Simulation summary

r²SCAN on r²SCAN+rVV10 geometries run on amorphous SiO2 with 4.1 OH per nm², surface O atom (bonded to 2 Si; 2.8 Å below the surface's top heavy atom; one of 14 alike) (remark: one small patch, and a learned potential made the glass; the surface is metastable, as it has a lower form) finished: net Bader charge of the oxygen atom in the ground state = -1.62 e, atoms-in-molecules (AIM) charge on O with the core vacancy present and its charge counted = -0.90 e, spread of the O 1s initial-state shifts across like atoms (highest minus lowest) = 0.65 eV